Cu3Au-type MnPt₃ by DFT (r2SCAN) => density of states within about 0.4 eV of the Fermi energy 0.658 states/eV per atom, spin polarisation in the vicinity of the Fermi level 13.64 %, maximum atom-resolved spin moment 4.122 Bohr magnetons [measured: ordered moment = 3.6 μB (Cu3Au type, for Mn, 77 K, neutron diffraction and magnetization)]
SrNiRuSi₂ (F222, no. 22) by DFT (PBEsol) => density of states within about 0.4 eV of the Fermi energy 0.443 states/eV per atom, maximum zone-centre vibrational frequency of the computational cell 409.7 cm-1
TaTiNb₄Si₄ (P4/m, no. 83) by SCAN+rVV10 => density of states within about 0.4 eV of the Fermi energy 0.461 states/eV per atom
MoFe2Si (I4/mmm) by DFT (r2SCAN) => density of states within about 0.4 eV of the Fermi energy 0.728 states/eV per atom, spin polarisation in the vicinity of the Fermi level 39.51 %, maximum zone-centre vibrational frequency of the computational cell 330.1 cm-1, maximum atom-resolved spin moment 1.149 Bohr magnetons
Au₃Zn₂ (C2/m, no. 12) by SG4 => density of states within about 0.4 eV of the Fermi energy 0.245 states/eV per atom
ordered Ca₂SnTe₃.₅Se₀.₅ (Pm, no. 6) by DFT (PBEsol) (remark: doubtful) => density of states within about 0.4 eV of the Fermi energy 0.363 states/eV per atom
Sc₃C₂ (C2/m, no. 12) by rVV10 => density of states within about 0.4 eV of the Fermi energy 0.434 states/eV per atom
ZrRu₂In (Cmmm, no. 65) by r2SCAN+SOC => density of states within about 0.4 eV of the Fermi energy 0.636 states/eV per atom
Au by r2SCAN-L => density of states within about 0.4 eV of the Fermi energy 0.279 states/eV per atom
rock-salt ScS (Fm3̄m, no. 225) by hybrid DFT (HSE06) => density of states within about 0.4 eV of the Fermi energy 0.412 states/eV per atom
PdAg₂Ga (Fmmm, no. 69) by DFT (LDA) => density of states within about 0.4 eV of the Fermi energy 0.313 states/eV per atom
Nb₂Au (P1̄, no. 2) by HISS => density of states within about 0.4 eV of the Fermi energy 0.620 states/eV per atom